Calculations on CsTlBr4 (space group P212121) with hybrid DFT (HSE06) yield a calculated ε(lowest unoccupied) − ε(highest occupied) of 3.280 eV. Calculations on a film, in (110) orientation, of Sr2Sn2Bi (ca. 9 Å thick, in the ordered crystal's own setting, outermost Sn sites occupied by Ge) with DFT-PBEsol yield an average distance from each atom to its closest neighbor of 2.987 angstrom, a thickness excluding van der Waals radii of 7.235 angstrom and a dNN between a substituted site and the rest of the film of 2.607 angstrom. Calculations on UOS(100) (space group P4/nmm) (d_slab = 3.7 Å) with SevenNet-l3i5 (machine-learned potential) yield a specific surface energy of 0.3 J m⁻². With DFT (r2SCAN), we obtain for Mn3Co5Ni2(110) (space group P4/mmm) (d_slab = 3.4 Å) (remark: not the ground state) a total magnetic moment per atom of 2.3 μ_B/atom. Calculations on a neutral gallium interstitial in In4Ga2AlAs7 (space group Cm) (supercell size: 42 atoms, reference: pure elements) with PET-OMat-S+D3(BJ) (machine-learned potential) yield a defect formation energy of 1.8 eV. Calculations on a neutral oxygen vacancy (site 2 of 3) in Li4Fe3CoO8 (space group C2/m) (simulation box of 32 atoms) with DFT-PBEsol yield an average displacement of first-nearest-neighbor atoms away from the defect site of 0.035 angstrom and a max. displacement of host atoms of 0.206 angstrom. Calculations on a (101) film of NbPd (about 9 Å thick ({111} on the underlying cubic axes), with Mn for the outermost Nb) with DFT-PBEsol yield a calculated band gap of 0.0 eV. With PBEsol+SOC, we obtain for the (110) surface of Mn2CoSb (space group F-43m) (4.2 Å film) a WF of 4.3 eV. With DFT-PBEsol, we obtain for mercury-site cadmium (site 1 of 3) in Hg3Zn4Te7 (space group P1) (substitution level 1/6) a substitutional energy of -0.5 eV. With PET-OMat-S (machine-learned potential), we obtain for TiNb5Ge3 (space group R3) a C11 of 191.8 GPa, a C12 of 111.7 GPa, a C13 of 105.2 GPa, a C33 of 249.3 GPa and a C44 of 44.33 GPa. With DFT-PBEsol, we obtain for the (11-20) surface of BaSrNCl (space group R3m) (15.7 Å film) a calculated band gap of 1.1 eV. With DFT-PBEsol, we obtain for MnCo2Ni2Pt3 (space group Cm) a formation energy of -0.1 eV atom⁻¹. With DFT (r2SCAN), we obtain for Mg2Zr5ScRu4 (space group I4/mmm) a volume of 19 Å³ per atom. With BEEF-vdW, we obtain for La4Zn2In(10-11) (space group R-3m) (d_slab = 8.9 Å) (remark: doubtful: it includes the strain energy of another functional's geometry) a specific surface energy of 0.9 J m⁻². With DD-r²SCANH, we obtain for Sr5N2S2 (space group C2/m) a calculated band gap of 2.1 eV. With hybrid DFT (HSE06), we obtain for gold-site platinum in Pd5Au2Cu (space group I4/mmm) (doped with 12.5% platinum) a DOS near EF (about ±0.4 eV) of 0.669 states/eV per atom.